Calculated properties

Calculations on a gallium-for-cobalt substitution in AlCo₂Si₂ [P3̄m1, No. 164] (substitution level 1/12) with AM05 yield a DOS within ~0.4 eV of EF of 0.246 states/eV per atom. With r²SCAN+D3(BJ), we obtain for a sheet of LiYI4 [P2/m] (2 layers) a calculated minimum direct band gap of 2.659 eV. Calculations on a (112̄0)-oriented surface of Ga₅P₂Sb₃ [R3m, No. 160] (4.1-Å-thick slab) with TASK yield an E_vac − E_VBM of 5.3 eV. Calculations on a molybdenum-for-iron substitution in Fe₂Mn₃Ge₃ [P6₃/mcm, No. 193] (substitution level 1/8) with r²SCAN+rVV10 yield a DOS within ~0.4 eV of EF of 0.438 states/eV per atom, a spin polarization around the Fermi energy of -35.37 %, a net spin magnetization integrated over the cell of 56.42 μB and a maximum site-projected spin moment of 3.578 μB. With PET-OMat-S (machine-learned potential), we obtain for a (100)-oriented surface of Mo₈W [I4/mmm, No. 139] (9.4-Å-thick slab) a specific surface energy of 3.1 J/m2. Calculations on the (11-20) surface of LaAlWO6 [P312] (7.6 Å film) with HSE06 hybrid DFT yield an average nearest-neighbor distance of 1.871 Å, a z_max − z_min of the slab's atomic positions of 6.961 Å and a closest atom–atom distance of 1.764 Å. Calculations on a (100)-oriented surface of GaP (gallium(III) phosphide) [P4₂/mnm, No. 136] (13.3-Å-thick slab) with HSE12s yield an E_vac − E_VBM of 5.9 eV. Measurements on GaP (F-43m) find an ionisation energy of 5.65 eV ((100) face, cleaned and annealed surface, UV photoemission). Calculations on a (010)-oriented surface of CuMg₂ [Fddd, No. 70] (8.9-Å-thick slab) with r2SCAN meta-GGA yield a DOS within ~0.2 eV of EF of 0.382 states/eV per atom. Calculations on a neutral missing aluminum atom in AlCuCaBa [R3m, No. 160] (28 atoms per supercell, pure elements as reference) with rev-vdW-DF2 (remark: doubtful: it includes the strain energy of another functional's geometry) yield an E_f of 1.1 eV. With GGA-PBEsol, we obtain for a neutral C vacancy (site 2 of 2) in Si8C7Ge [F-43m] (64-atom cell, from the pure elements) an E_f of 4.4 eV. With DFT-LDA, we obtain for Zr2Se3Te [Cm] a DOS within ~0.4 eV of EF of 0.196 states/eV per atom. With vdW-DF3-opt2, we obtain for CoLa₂MgC [P4/mmm, No. 123] a DOS within ~0.4 eV of EF of 0.692 states/eV per atom. With GGA-PBEsol, we obtain for a (001)-oriented surface of NaCl-type yttrium monosulfide (8.2-Å-thick slab) (remark: doubtful) an electron work function of 2.4 eV. With HSE06 hybrid DFT, we obtain for a (010)-oriented surface of NbZr₅C₆ [C2/m, No. 12] (4.9-Å-thick slab) an electron work function of 3.3 eV. With HSE06 hybrid DFT, we obtain for Zr2TiPdNi3As4 [P1] a calculated ε(lowest unoccupied) − ε(highest occupied) of 0.000 eV. Calculations on a (100)-oriented surface of In₅P₄As [I4̄, No. 82] (18.7-Å-thick slab) with AM05 (remark: doubtful: it includes the strain energy of another functional's geometry) yield a specific surface energy of 0.8 J/m2.